[DFT-PBEsol] Pb3HfTi2O9 (space group Cmmm) (remark: doubtful): hole mass (harmonic mean over directions) = 0.465 m_e
[DFT (LDA)] Mo2S3Se (space group P3m1, trigonal), ε_[1-100] = +1.2%, uniaxial: hole mass (harmonic mean over directions) = 0.715 m_e, energy relative to the unstrained cell = 1.697 meV/atom, uniaxial stress, positive in tension = 2.557 GPa
[DFT-PBE] InTaC2 (space group P63mc, hexagonal): hole mass (harmonic mean over directions) = 1.315 m_e
[DFT-PBE] ScTaCl8 (space group P2, monoclinic), [010], [100] shear strain component = +6.75% (remark: doubtful): hole mass (harmonic mean over directions) = 2.176 m_e
[DFT (LDA)] alpha-CsPbI3 (space group Pm-3m): hole mass (harmonic mean over directions) = 0.083 m_e
[DFT (LDA)] CdS (space group P63mc, hexagonal): hole mass (harmonic mean over directions) = 0.268 m_e [experimental value: CdS (phase not stated): hole mass = 0.8 m_e (weighted average)]
[PBE+D3(BJ)] CdCaH2F2 (space group Cmmm, orthorhombic) (remark: doubtful): hole mass (harmonic mean over directions) = 2.027 m_e
[DFT-PBEsol] ScHf2TaO8 (space group I-4, tetragonal), +3% biaxial strain parallel to (001): hole mass (harmonic mean over directions) = 1.543 m_e, energy relative to the unstrained cell = 27.50 meV/atom, mean in-plane stress, positive in tension = 13.20 GPa
[DFT-r2SCAN] Mg2ScTaO6 (space group P4/mmm, tetragonal) (remark: doubtful): hole mass (harmonic mean over directions) = 1.731 m_e
[GFN1-xTB (tight binding)] GeSi7C8 (space group R3m, rhombohedral), (0001)-plane biaxial strain: +1.6%, cell clamped out of plane: hole mass (harmonic mean over directions) = 0.984 m_e
[SCAN] HfGeSi2O8 (space group P2/m): hole mass (harmonic mean over directions) = 1.559 m_e
[DFT-PBE] Sr2OI2 (space group Cmmm, orthorhombic) (remark: doubtful): hole mass (harmonic mean over directions) = 0.561 m_e
[GLLB-SC] ZrS2 (space group P42/nmc, tetragonal): hole mass (harmonic mean over directions) = 0.603 m_e
[DFT-PBEsol] Al4N3F3 (space group C2), +2% biaxial strain in the (001) plane: hole mass (harmonic mean over directions) = 2.131 m_e
[DFT (LDA)] SrAl2HfO6 (space group R32, rhombohedral), keeping the BaAl2HfO6 lattice (remark: doubtful): hole mass (harmonic mean over directions) = 1.932 m_e
[revPBE] Mg3InAlO6 (space group R3m, rhombohedral): hole mass (harmonic mean over directions) = 3.930 m_e